DFT results

monoclinic LiYO2 in P21/c was studied in DFT (r2SCAN), where its elastic shear modulus equals 50.4 GPa, its elastic modulus (E) equals 132 GPa, its Poisson's coefficient ν equals 0.30, its mass density equals 4.10 g/cc, its bulk modulus −V(∂P/∂V) equals 105 GPa and its Ranganathan–Ostoja-Starzewski anisotropy index equals 0.56. As measured, LiYO2 (phase not stated) has a density of 4.12 g/cm³.
rhombohedral BaF4 in R-3m was studied in DFT (r2SCAN), where its E_form equals -2.52 eV/atom.
PdAu3Ga2 in C2/m was studied in DFT (r2SCAN), where its CIELAB lightness L* equals 86, its a* value equals 1, its color parameter b* equals 9 and its metric chroma C*_ab equals 9.
trigonal Au4In3Sn3 in P3m1 was studied in DFT (r2SCAN), where its number of electrons in occupied 5d states per Au atom equals 9.6, its occupied Au 5d band center relative to the Fermi level equals -5.27 eV, its number of electrons in occupied 5s states per In atom equals 1.3, its occupied In 5s band center relative to the Fermi level equals -5.55 eV, its number of electrons in occupied 5p states per In atom equals 2.0 and its occupied In 5p band center relative to the Fermi level equals -3.87 eV.
Within DFT (r2SCAN), tetragonal Ba2Pd4Ge3Bi in P-4m2 is found to have a density of states at the Fermi level of 0.51 per eV per atom.
monoclinic LuFe4Cm3O12 in Pm was studied in r²SCAN+U, where its mean Bader charge on lutetium atoms equals 2.22 e, its mean Bader charge on iron atoms equals 1.88 e, its Bader partial charge averaged over Cm sites equals 2.12 e and its mean Bader charge on oxygen atoms equals -1.34 e.
tetragonal FeNi3 in I4/mmm was studied in DFT (r2SCAN), where its CIELAB lightness L* equals 86, its a* value equals -1, its color parameter b* equals 0.00 and its metric chroma C*_ab equals 1.
triclinic BaCu2(PO4)2 in P-1 was studied in r²SCAN+U, where its number of electrons in occupied 2p states per O atom equals 5.1 and its DOS-weighted average of E − E_VBM over occupied O 2p states equals -2.92 eV.